First-principles data

Formula & Space group & System & Functional & Remark & Formation enthalpy [eV atom⁻¹] \\
\hline
NbTe$_5$ & Cmcm, orthorhombic & 2D form, 1 layer & HSE06+D3(BJ) & doubtful: it includes the strain energy of another functional's geometry & -0.06 \\
PtSn$_2$ & P2$_1$/c, monoclinic & - & HSE06 & doubtful: it includes the strain energy of another functional's geometry & -0.50 \\
ZrAuGe$_2$ & P4/nmm, tetragonal & - & PBEsol & - & -0.51 \\
Ru$_4$PdSi$_5$ & P4/mmm, tetragonal & - & PET-OMat-S (machine-learned potential) & - & -0.51 \\
Ba$_5$Ca & P-62m, hexagonal & - & OFR2 & doubtful: it includes the strain energy of another functional's geometry & 0.03 \\
Ti$_3$In & Pm-3m, cubic & - & HSE06 & doubtful: it includes the strain energy of another functional's geometry & -0.11 \\
V$_5$Mo$_7$ & C2/m, monoclinic & - & PET-OMAD-S (machine-learned potential) & - & -0.11 \\
Co$_3$AlSi$_5$ & C2/c, monoclinic & - & PET-OMat-S (machine-learned potential) & - & -0.44 \\